Simulation summary

formula, symmetry, functional, E_form [eV per atom]
CuSi8As8S7, P1, r2SCAN+rVV10, -0.24